Simulation summary

AlAs (aluminum arsenide) [#216], [11-2] shear on (111) at fixed hydrostatic p = 8 GPa, other σ_ij relaxed, σ and ε taken with respect to the unsheared state at p
functional: r2SCAN meta-GGA
interatomic distance of the most elongated Al-As neighbor pair at 17.5% applied shear strain: 2.406 Å
interatomic distance of the most elongated Al-As neighbor pair at 21% applied shear strain: 2.410 Å
interatomic distance of the most elongated Al-As neighbor pair at 24.5% applied shear strain: 2.415 Å
interatomic distance of the most elongated Al-As neighbor pair at 28% applied shear strain: 2.420 Å
interatomic distance of the most elongated Al-As neighbor pair at 31.5% applied shear strain: 2.425 Å
interatomic distance of the most elongated Al-As neighbor pair at 35% applied shear strain: 2.430 Å